Formula; Symmetry; System; Theory; Remark; Result; experimental value
CaFe2O4; No. 65; -; r2SCAN+U; -; cell volume per atom 11.9 Å³ per atom; -
NiOsO3(OH); Pc; -; r2SCAN+U; -; "max. atomic moment 1.65 μ_B; spontaneous magnetization 0.00 T"; -
Ba3FeRuO7; No. 107; -; r2SCAN+U; -; formation enthalpy -2.35 eV/atom; -
Be2ScF7; C2/m; -; r2SCAN, on the structure from r2SCAN; -; high-frequency dielectric constant calculated with r2SCAN 1.69; -
KFeIrF7; No. 74; -; DFT (r2SCAN); -; cell volume per atom 15.1 Å³ per atom; -
LuIrBe; P4/nmm; -; DFT (r2SCAN); -; "theoretical density 12.82 g/cm3; formation energy with respect to competing phases 5 meV/atom; cohesive energy 5.85 eV/atom; D(E_F) 0.44 per eV per atom"; -
Ni2Te; No. 63; -; r2SCAN+rVV10; -; "theoretical density 7.79 g/cm3; cohesive energy 4.18 eV/atom; D(E_F) 0.693 per eV per atom"; -
TlPrHgTe3; No. 160; -; r2SCAN+rVV10; 4f levels left out; theoretical VBM–CBM gap 0.84 eV; -
Eu3Cu2P2N; No. 166; -; DFT-PBE; -; "theoretical density 7.26 g/cm3; formation energy with respect to competing phases 20 meV/atom; cohesive energy 4.05 eV/atom; D(E_F) 1.16 per eV per atom"; -
Mn2O3; No. 204; double counting: following, kelvin: 600; PBEsol+DMFT at 600 K; -; "smaller of the magnetic-ion shares of the valence and conduction band edge states in DMFT, taken as 0 when no gap exists or a wide band sets it 0.0 %; mean persistent Mn moment (DMFT) 3.9 μ_B"; -
MgMnPd2Te2; No. 115; -; DFT (r2SCAN); -; cell volume per atom 21.2 Å³ per atom; -
NiAs-type CoAs; -; -; DFT (r2SCAN); -; "theoretical density 8.27 g/cm3; formation energy with respect to competing phases 45 meV/atom; cohesive energy 3.96 eV/atom; D(E_F) 0.57 per eV per atom"; CoAs (Pnma): density 8.22 g/cm³ (300 K)